* Sb3GaSe4Te2, Br substituting for Se (site 3 of 4) in a sheet, 1 in 8: r2SCAN calculated widest gap in the density of states around E$_{F}$ 0.669 eV, calculated highest occupied to lowest unoccupied eigenvalue gap 0.000 eV
* SiGe [Cm]: LDA calculated widest gap in the density of states around E$_{F}$ 0.493 eV, calculated highest occupied to lowest unoccupied eigenvalue gap 0.493 eV [measured: Si0.5Ge0.5 (alloy, amorphous): optical gap 1.43 eV (film, hydrogenated a-Si,Ge:H, about 50 at.% Ge, magnetron sputtered, Tauc plot)]